| crystal | space group | system | theory | remark | result |
|---|---|---|---|---|---|
| Ag₃Zn | Pm-3m, no. 221 | - | r2SCAN | - | V/N 16.5 A^3/atom |
| TiNbC₂ | I4₁/amd, no. 141 | - | r2SCAN | - | calculated band gap 0.00 eV |
| GdAg₈Cd₃InSn₃Te₁₂S₄ | Pm, no. 6 | - | r²SCAN+rVV10 | - | density 5.81 g/cm³; E_compound − E_competing phases 112 meV/atom; cohesive energy 3.13 eV per atom |
| Ag₁₅In₈Ga₈MoTe₁₆Se₁₆ | P2, no. 3 | - | r²SCAN+rVV10 | the magnetic order is undecided | largest local moment 2.86 Bohr magnetons; magnetic polarization J 0.00 T; E(lowest non-FM order) − E(FM) -3 meV per magnetic atom |
| ZnBe₄Te₅ | I-4, no. 82 | H interstitial | r²SCAN+rVV10, against HSE06's band edges | - | defect donor level below the conduction band edge 1.91 eV; acceptor level above the VBM 0.85 eV; deepest defect level measured from the nearest band edge 0.85 eV; H⁺ interstitial formation energy at the valence band edge 1.46 eV |
| NaScSe₂ | R-3m, no. 166 | - | HSE06 | - | calculated band gap 2.21 eV |
| Cs₃Ga₆Ge₇As₄ | F-43m, no. 216 | - | r²SCAN+rVV10 | - | magnetic moment per atom 0.00 Bohr magnetons per atom |
| TiGe₂F₈ | P2₁/c, no. 14 | - | r²SCAN+rVV10 | - | elastic shear modulus 18 GPa; tensile modulus 46 GPa |